Calculated properties

1. amorphous indium zinc oxide with an atomic In:Zn ratio of 2:1, H atom (neighbours In at 1.80 Å (which has 4 O), In at 2.12 Å (5 O); nearest O at 2.48 and 2.56 Å) at an O vacancy holding one H (charge +1; as H on metal; the missing O was bonded to 3 In and 1 Zn; nearest metals In at 2.3 Å, In at 2.4 Å, In at 2.4 Å, Zn at 2.7 Å and In at 2.9 Å): HSE06 on r²SCAN geometries (remark: such values missed their lab check, which had only other elements; a learned potential made the glass; the structure isn't a minimum in HSE06; includes a lasting rearrangement of the glass) quadrupole coupling C_Q of ²H 0.045 MHz, field-gradient asymmetry η 0.61
2. initially bare rutile SnO2(110), after adsorbing 6.2 H per nm², 1.29 nm² cell: r²SCAN+rVV10 (remark: a rebuilt layer, which a real surface needn't reach; electrons probably enter the slab's conduction band, so it's sensitive to the cell and method; sensitive to the slab's thickness) mean Bader charge (added H bonded to 1 O) 0.60 e, mean H-O bond length (added H bonded to 1 O) 0.970 Å
3. Ga7AlAs8 (F-43m), interstitial Ti, an ordered alloy, in the growth that favours it most, with chemical potentials relative to the elements of -1.32 eV for Ti: r²SCAN with HSE06 band edges (remark: a lower state may be missing; an unsure finite-size correction; not checked against measurements) formation energy with Fermi level at valence band top (charge +4) 1.62 eV
4. (0001)-oriented beta-Si$_3$N$_4$ with surface concentrations of 6.0 NH$_2$/nm2 and 6.0 NH/nm2, reaction Ga-N-H* + TiCl4 → Ga-N-TiCl3* + HCl (next cycle's ligand exchange; following N-H* + GaMe3 → N-GaMe2* + CH4 and then N-GaMe2* + NH3 → N-GaMe(NH2)* + CH4 and then N-GaMe(NH2)* + NH3 → N-Ga(NH2)2* + CH4; the grafted Ga is bonded to one N and one NH2 of the surface), cell area 1.50 nm²: r²SCAN+rVV10 (remark: not checked against measurements) adsorption energy before reaction (negative if bound) -2.08 eV, reaction energy (from the separated reactants to the separated products) -0.14 eV, reaction energy (from the separated reactants to the separated products, at the best site found) -0.75 eV, reaction energy (from the separated reactants to the adsorbed products, before desorption) -1.24 eV, desorption energy of the gaseous product 1.10 eV
5. Cl-doped amorphous In-Ga-O (one Cl_O, In:Ga = 1:1), E$_F$ at CBM, vs. ½Cl$_2$ and ½O$_2$, original O-site coordination: 1 Ga (1.83 Å) + 2 In (2.09, 2.10 Å): DD-PBE0 (remark: a learned potential made the glass; not checked against measurements; one site in one model; includes a lasting rearrangement of the glass) formation energy (charge +1) 1.83 eV
6. reaction Ru(MeCp)2* → Ru(cyclo[C(CH2)CHCHCHCH])(MeCp)* + H* on Ru(0001) precovered with 7.5 CO per nm², supercell area of 1.59 nm²: RPBE//rev-vdW-DF2 energy of the transition state less that on the clean surface, both relative to the gas 0.97 eV
7. wurtzite GaN (P6$_3$mc), O at the N position paired with H at an interstitial site, spin-polarized, total moment 1 μB at charge state +1 and 0 μB at charge state 0, not the lowest-energy structure but a metastable one at charge state 0: DFT-HSE06 (remark: one charge is never the lowest (negative U); the pair isn't bound at some charges; such values missed their lab check) emission width at 0 K (hole capture at charge 0) 0.47 eV
8. reaction Ir(EtCp)(chd)* → Ir(cyclo[C(CHCH3)CHCHCHCH])(chd)* + H* on Ir(211) precovered with 1.6 (EtCp) per nm², 1.82 nm² cell, chd: 1,3-cyclohexadiene: r²SCAN+rVV10//rev-vdW-DF2 (remark: the same calculation in rev-vdW-DF2 missed its lab check on clean surfaces' barriers) energy of the transition state relative to the gas-phase reactant -2.91 eV